First-principles data

[LDA] Zr3CN2 (space group P63/mmc) (remark: doubtful: it includes the strain energy of another functional's geometry): energy relative to the P-6m2 order = -4.707 meV/atom